| Crystal | Space group | Method | Remark | net spin moment [μB/atom] |
|---|---|---|---|---|
| AcHO | #216 | r2SCAN | - | 0.0 |
| LiAgIn2S4 | I-4 | r2SCAN+rVV10 | - | 0.0 |
| HfLuHO₃ | #160 | r2SCAN | - | 0.0 |
| Sn₃Mn₈Ca₄K₄Sb₅ | #99 | r2SCAN | - | 0.0 |
| Rb₂Te₅ | #19 | r2SCAN+rVV10 | - | 0.0 |
| RuC | #216 | PBEsol | - | 0.0 |
| SiTe₄ | #81 | r2SCAN+rVV10 | - | 0.0 |
| SnMg₂S₄ | #65 | r2SCAN+rVV10 | - | 0.0 |
| V2MoGe2 | P4/mbm | r2SCAN | the magnetic order is undecided | 0.2 |
| VNb₂O₄ | #60 | r2SCAN+U | - | 0.0 |
| NpPr₂O₄Se | #166 | r2SCAN+U | 4f moments left out; the magnetic order is undecided | 0.4 |
| Be4SeO7 | P63mc | r2SCAN | - | 0.0 |
| D019 PtCo₃ | - | r2SCAN | - | 1.5 |
| Bi₂Mg₂Na | #12 | LDA | - | 0.0 |
| TaV4C5 | I4/m | r2SCAN | - | 0.0 |
| SrLi₂O | #129 | r2SCAN | - | 0.0 |
| Pt₃CaS₄ | #223 | r2SCAN+rVV10 | - | 0.0 |
| ordered Hf₁.₅Ti₀.₅Te | #99 | r2SCAN+D4 | - | 0.0 |
| Zn₂MgN₂ | #12 | HSE06 | - | 0.0 |
| VSi(BO3)2 | R-3 | r2SCAN+U | - | 0.0 |
| ε-TiO | - | r2SCAN+U | - | 0.0 |
| ordered Ga₀.₅Al₀.₅N | #156 | r2SCAN+rVV10 | - | 0.0 |
| La2Ni2O7 | Fd-3m | r2SCAN+U | - | 0.0 |
| V₃TaO₇ | #1 | r2SCAN+U | - | 0.0 |